Ge dangling bond (backed by three Si) with added H near the interface of SiO2 on relaxed Si0.75Ge0.25(001), 0.6 Å deep in Si₀.₇₅Ge₀.₂₅, measured from interface 2 by DFT-HSE06 (remark: one site in one model; a lower structure may be missing; this method missed its lab check) -> binding energy (positive if bound) relative to interstitial H 8.6 Å into the Si0.75Ge0.25 (Fermi level at the VBM of Si0.75Ge0.25) 1.90 eV, binding energy (positive if bound) relative to interstitial H 8.6 Å into the Si0.75Ge0.25 (Fermi level at mid-gap of Si0.75Ge0.25) 2.40 eV, binding energy (positive if bound) relative to interstitial H 8.6 Å into the Si0.75Ge0.25 (Fermi level at the CBM of Si0.75Ge0.25) 1.63 eV